Within r2SCAN meta-GGA, V2Mn3Al in Cmmm is found to have a net spin moment of 0.67 μB/atom.

Within r2SCAN meta-GGA, Mg8Ir7VF48 in R-3 is found to have a ΔHf of -2.60 eV per atom.

Within r2SCAN meta-GGA, the (10-1) surface of Mg3Au6Cd in P21/m is found to have an E_vac − EF of 4.53 eV.

Within derived from HSE06, and from the study of self-trapping (r²SCAN, with the carrier's self-interaction removed), with any spin-orbit correction, MgGeTeO6 in P312 is found to have a computed self-trapped electron level above the VBM (any SOC correction included in the gap) of 3.17 eV.

The (101) surface of HgInGaSe4 in I-4 was studied in r²SCAN+rVV10, where its E_surf equals 0.50 J/m^2.

Within r2SCAN meta-GGA, Y15FeGe16O56 in Cm is found to have a ΔHf of -2.78 eV per atom.

Within r²SCAN+rVV10, Mn2NbS6 in C2/m is found to have a ΔHf of -0.88 eV per atom.

Within r2SCAN meta-GGA, Sc2AsS in P6_3/mmc is found to have a net spin moment of 0.00 μB/atom.